Simulation summary

When the initial uptake of methoxo(methyl)bis(methylcyclopentadienyl)hafnium after the inhibitor acetic acid (100 Pa; a full layer wherever it stays) on bare Cu(111) surface relative to amorphous SiO2 with 4.1 OH nm⁻² (P_prec = 10 Pa) is calculated with transition-state theory on rev-vdW-DF2//r2SCAN+rVV10 (no better than guessing on published processes) (remark: this method missed its lab check on sticking probabilities; first steps on ideal surfaces, not a film's selectivity; one patch of a glass that a learned potential made; the limits are for a further step that takes 1 s or no time; the reference surface relaxed to a lower form; the slab has a lower form; this approach missed its lab check on selectivity; uptake on Cu(111) is rough; uptake on SiO2 may be too low), the lower limit of log10 r_uptake(Cu(111)) − log10 r_uptake(SiO2) at 150 °C is -15.9 and the upper bound of log_10(r_Cu(111)/r_SiO2), r = uptake rate, at 150 °C is -14.5.